DFT results

GGA-PBE run on TiTa2Nb2N5 (C2/m), +0.5% biaxial strain in the (001) plane finished: average DOS within approximately ±0.2 eV of the Fermi level = 0.364 states/eV per atom, elastic strain energy = 0.901 meV atom⁻¹, average in-plane stress (tensile positive) = 2.921 GPa
GGA-PBE run on LiAgO (lithium silver oxide) (R3m, #160) (remark: doubtful: the result may have an error that comes from the set-up or the analysis) finished: mean distance between the Li site and its first-shell neighbors = 2.242 Å
GGA-PBEsol run on HfNbN2 (P4/mmm) finished: formation energy per atom = -1.60 eV per atom
PBE0@PBE run on calcite-type GaBO3, +1.5% biaxial strain parallel to (0001) finished: calculated electronic band gap = 6.03 eV